First-principles data

Formula, Symmetry, Case, Functional, Computed Eg (direct) [eV], lab value
lanthanum silver sulfide La₅AgS₈, "I4̄, no. 82", "(100) biaxial strain, ε∥ = +1.6%, ε⊥ = 0", r2SCAN0, 3.762, -
barium zincate (BaZnO₂), "P3₁21, no. 152", uniaxial strain ∥ [0001]: -1%, WC, 2.519, -
bismuth disulfide (BiS₂), "C2/m, no. 12", uniaxial strain ∥ [001]: +1.6%, evGW0@r2SCAN, 1.881, -
wurtzite magnesium selenide, -, uniaxial strain ∥ [11̄00]: -0.75%, GW (G0W0@PBE), 4.167, "unstrained MgSe (zinc blende, F-43m): band gap 4.05 eV (300 K)"
C₆H₂B₂Cl₂Se₄, "P1̄, no. 2", -, rev-vdW-DF2, 2.932, -
magnesium aluminum phosphide Mg₃Al₂P₄, "C2/c, no. 15", at p = 6 GPa, PBE0, 2.707, -
Sr4ZnCdSi4O2S12, P-4, +2% uniaxial strain along [100], optPBE-vdW, 3.276, -
Ga3AlTeSe3, P3m1, +1.5% biaxial strain in the (0001) plane, r2SCANh, 1.167, -